Simulation summary

r²SCAN+SOC predicts that Ba4Cd2Bi3As (Cm) has a mixing energy relative to Ba2CdBi2 and Ba2CdAs2 in the Cmc21 structure of 6.885 meV per atom.